We ran PBEsol + Kubo-Greenwood on randomly placed interstitial O atoms in Ni3Al (Pm-3m) (12.0 per 100 lattice sites, begun with parallel moments, atoms at rest, averaged over directions) (remark: not checked against measurements; any ferromagnetism of this host is weak, and may not be real) and found that its residual electrical resistivity of the up-spin subband alone (initial moments taken as spin up) is 340 μΩ·cm and its spin-resolved residual resistivity for spin opposite to the starting magnetization is 250 μΩ·cm.

We ran PBEsol + Kubo-Greenwood on chemical (antisite) disorder in Al3V (vanadium trialuminide) (I4/mmm) (D0_22 structure, long-range order parameter S = 0.00 (S = 1 fully ordered, S = 0 random), ferromagnetic initial moments, static lattice, direction-averaged) (remark: not checked against measurements; a cell changed shape, which a film might not allow) and found that its residual electrical resistivity of the up-spin subband alone (initial moments taken as spin up) is 270 μΩ·cm and its spin-resolved residual resistivity for spin opposite to the starting magnetization is 270 μΩ·cm.

We ran LDA + Kubo-Greenwood on PBEsol geometries on Ni72Al18C10 as a non-crystalline solid (melt-quench structure, spins initialised parallel, frozen ions) (remark: the same calculation in PBEsol missed its lab check on glasses; some light atoms bonded to each other; a learned potential made the glass) and found that its residual resistivity of one spin channel alone, spin parallel to the starting moments is 190 μΩ·cm and its ρ0↓ with ↓ antiparallel to the starting moments is 190 μΩ·cm.

When V randomly substituted for Ni in NiSi (nickel monosilicide) (Pnma) (3.1 per 100 lattice sites, i.e. 6% of the Ni sublattice, ferromagnetic initialization, static lattice, directionally averaged) is calculated with PBEsol + Kubo-Greenwood, the residual electrical resistivity of the up-spin subband alone (initial moments taken as spin up) is 190 μΩ·cm and the spin-resolved residual resistivity for spin opposite to the starting magnetization is 190 μΩ·cm.